Computed values

Compound  Case  Method  Remark  Result
Ru(0001)-p(2×2)-O (θ = 1/4, hcp sites)  surface Ru atom (bonded to 9 Ru, and to O of the adsorbate; 1.2 Å below the adsorbate-free surface's top heavy atom) beside reacted N2O (split into N2 (on Ru) and O (on Ru)), adsorbed at an areal density of 0.99/nm²  r²SCAN+rVV10  other products may be lower  length of the shortest ruthenium–ruthenium bond 2.59 Å; maximum Ru–Ru bond length 2.75 Å; Ru(surface)-O(adsorbate) bond distance 1.96 Å
a-InGaZnO4 (cooling rate 270 K/ps)  O atom (bonded to 1 In, 1 Ga and 2 Zn; 3.03 Å from the defect) at an O vacancy holding one H (charge -1; as H on metal; the missing O was bonded to 2 In and 2 Ga; nearest metals Ga at 2.1 Å, In at 2.4 Å, Ga at 2.4 Å, In at 2.8 Å and In at 3.2 Å)  r²SCAN  such values missed their lab check; a learned potential made the glass; it may ionize in a larger cell; metals trap two of the electrons, and in HSE06 such forms are almost never as stable as charge +1; includes a lasting rearrangement of the glass  nuclear quadrupole coupling constant C_Q of ¹⁷O 1.67 MHz; electric-field-gradient (EFG) asymmetry η 0.75
amorphous SiO2 surface bearing 4.1 OH groups per nm²  reaction O-H* + SiH3(NiPr2) → O-SiH3* + HNiPr2 (SiH3(NiPr2) = (diisopropylamino)silane), 1.45 nm² of surface per supercell  r²SCAN+rVV10  one patch of a glass that a learned potential made; the reference surface relaxed to a lower form; the slab has a lower form  Si–O bond length of the newly formed bond in the product 1.66 Å
Si  Y substitutional (Y_Si), net magnetization 1 μB (q = 0), 0 μB (q = -1)  DD-r²SCAN  -  (0/-) CTL above the VBM 0.54 eV; (0/-) CTL below the CBM 0.61 eV
polar o-phase (Pca21) HfO2 (111) film with 5 layers of metal ions and vacuum on both sides  spontaneous polarization along c, positive termination takes up 2 OH⁻ and negative termination 2 H⁺, both per 45 Å²  r²SCAN+rVV10  not checked against measurements; includes the effect of the field from its faces' net charge  surface excess energy per unit area relative to the parent crystal and gaseous H2O at 0 K, averaged over both sides 0.997 J m-2; ΔE vs. bulk m-phase (P21/c) and free H2O at 0 K 324.4 meV per cation; ΔE_rxn per pair of charges added to the faces (clean-slab reference, H2O consumed, exothermic if negative) -2.147 eV
Si3N4  recoiling N atom, β-Si3N4 structure, on a threefold axis, bonded to 3 Si, 182-atom cell at 0 K, kicked about 3° off [-1010], 50° from pointing at a bonded neighbour, on a line that passes 1.3 Å from the Si atom 1.1 Å ahead  r²SCAN molecular dynamics  -  peak kinetic energy of any non-PKA atom (11.9 eV recoil) 1.4 eV; peak kinetic energy of any non-PKA atom (13.1 eV recoil) 2.0 eV; peak kinetic energy of any non-PKA atom (14.3 eV recoil) 0.9 eV; peak kinetic energy of any non-PKA atom (17.2 eV recoil) 3.1 eV; peak kinetic energy of any non-PKA atom (20.6 eV recoil) 5.5 eV; peak kinetic energy of any non-PKA atom (22.6 eV recoil) 6.4 eV